Calculated properties

Compound, Symmetry, Theory, Density [g/cc], Average nearest-neighbour interatomic distance [angstrom], Cell parameter a [angstrom], Lattice parameter b [angstrom], Cell length c [angstrom], Conventional unit cell angle β [deg]
K2SSeTeZn2, No. 8, DFT (PBEsol), 3.899, 2.590, 13.45, 4.176, 8.013, 122.1
C7H8P4Te, P21, r2SCAN+D3(BJ), 2.176, 1.317, 4.863, 6.967, 15.52, 94.33